Crystal; Space group; Case; Method; Remark; Result
ScAgSn; P63mc; -; HSE06; -; computed VBM–CBM gap 0.00 eV
Zr3NbCo8; R3m; -; r2SCAN; -; formation energy per atom -0.10 eV atom⁻¹
Li2CaBr4; C2/m; (110) surface, 12.1 Å film; PBEsol; -; computed direct band gap 4.489 eV
MgSnSi2O6; R3, No. 146; isolated sheet, 1 layer thick; rev-vdW-DF2; doubtful; mh* (harmonic average over directions) 7.159 m_e
(100)-oriented Sc5PSe4 surface; I4/m, No. 87; d_slab = 4.3 Å; r2SCAN; doubtful; mean density of states in a window of roughly ±0.2 eV centred on EF 0.658 states/eV per atom
Zr5Pb3As; P63/mcm, No. 193; -; r2SCAN; -; mean density of states in a window of roughly ±0.4 eV centred on EF 0.483 states/eV per atom
(11-20)-oriented SrAgCu surface; P-6m2, No. 187; d_slab = 13.4 Å; PBEsol; -; γ_surf 0.86 J/m2
(010)-oriented NaTmS2O8 surface; P21/m, No. 11; d_slab = 3.4 Å; HSE06; -; conduction band minimum below the vacuum level 4.59 eV
Cu8Sn; I4/mmm; -; HSE06; -; computed VBM–CBM gap 0.00 eV
Ti3SnC; C2/m, No. 12; Ta_{Ti} defect (site 2 of 2), on 1 of 18 sublattice sites; PET-MAD-S 1.6 (machine-learned potential); doubtful; substitutional energy 0.74 eV
(11-20)-oriented LiCaSn surface; P-6m2, No. 187; d_slab = 9.7 Å; MACE-MPA-0 (machine-learned potential); -; γ_surf 0.68 J/m2
InAlAs2; P3m1; (11-20) surface, 8.3 Å film; r2SCAN; -; γ_surf 0.58 J/m2